Simulation summary

Formula, Space group, Case, Theory, Remark, Ionization energy [eV], experiment
InGa2Al2Sb5, R3m, "(11-20) surface, 4.5 Å film", LDA, -, 5.14, -
GaAlAg2As2I2, "C2, #5", "(100)-oriented surface, film 12.3 angstroms in thickness", PBEsol+D3, -, 4.90, -
PtSTe, -, sheet, PBE, doubtful, 6.28, -
wurtzite cadmium sulfide, "P63mc, #186", "(10-10)-oriented surface, film 14.6 angstroms in thickness", r2SCAN, -, 6.20, CdS (P63mc): ionisation energy = 7.21 eV
SnSSe, P-3m1, "sheet, 3 layers", PBE+D3(BJ)+SOC, doubtful, 6.22, -
BiSbS3, P21/m, "sheet, 1 layer", optB88-vdW, -, 6.36, -
hexagonal sodium bismuthide, "P63/mmc, #194", "(0001)-oriented surface, film 14.4 angstroms in thickness", PBEsol, -, 2.83, -
cadmium germanium nitride, -, "film with its surfaces parallel to the (11-20) planes, ~8 Å thick, indexed on the ordered crystal's axes, outermost Cd replaced by Pb", LDA, -, 4.95, -